Computed values

DFT-r2SCAN run on orthorhombic Mg5Ni3Ga2 (Cmcm, orthorhombic), without spin polarization finished: volume = 16.6 Å³/atom
DFT-r2SCAN run on orthorhombic Y4O4S3 (Amm2, orthorhombic) finished: shear modulus = 50 GPa, Young's modulus = 128 GPa
DFT-r2SCAN run on tetragonal RbH2I2 (P-4m2, tetragonal) finished: density = 3.68 g/cm³, energy above competing phases = 21 meV/atom, cohesive energy = 2.27 eV/atom
DFT-r2SCAN run on Li2CdSiS4 (Pmn21) finished: electronic permittivity by r2SCAN = 4.37
DFT-r2SCAN run on orthorhombic Tb2AuGe6 (Amm2, orthorhombic) (remark: 4f moments left out) finished: magnetic moment = 0.00 μB/atom
HSEsol run on cubic Cs2TlLuI6 (Fm-3m, cubic) finished: volume = 48.5 Å³/atom
DFT-PBE run on cubic perovskite RbYbF3 finished: calculated band gap = 0.00 eV
DFT-r2SCAN run on tetragonal Sc2MgSi2 (P4/mbm, tetragonal) finished: volume = 18.6 Å³/atom
optB86b-vdW run on rhombohedral Hg3Te2Br2 (R32, rhombohedral) finished: formation energy = -0.27 eV/atom
DFT-r2SCAN run on tetragonal BaGe2P2 (I4_1/amd, tetragonal) finished: bulk modulus = 55 GPa
DFT-r2SCAN run on tetragonal Co3Be7Si2 (I4/mmm, tetragonal) finished: bulk modulus = 179 GPa
DFT-r2SCAN run on trigonal PdO2 (palladium(IV) oxide) (P-3m1, trigonal) finished: magnetic moment = 0.00 μB/atom